First-principles data

TiO₂(112) [I4₁/amd]/Bi₂TeO₆(010) by r2SCAN+rVV10 -> separation work 1.42 J/m², d_min (film–substrate) 1.97 angstrom, potential step due to the interface dipole 0.288 eV
Mo₂C(101) with a Mo(110) overlayer by r2SCAN+rVV10 -> ideal work of separation (W_sep) 4.62 J/m², adhesion work (no more than twice the surface energy of the metal) 4.62 J/m², contact angle (CA) 68.2 °, interfacial distance 1.60 angstrom
As(0001)/ZrPtGe(001) by r2SCAN+rVV10 -> separation work 1.33 J/m², d_min (film–substrate) 2.41 angstrom, work function difference (As minus ZrPtGe) -0.0514 eV
Pt₂Si₃(10-10)/Cu(110), coincidence cell 4 by r2SCAN+rVV10 -> separation work 2.89 J/m², d_min (film–substrate) 2.29 angstrom, work function difference (Pt₂Si₃ minus Cu) 0.376 eV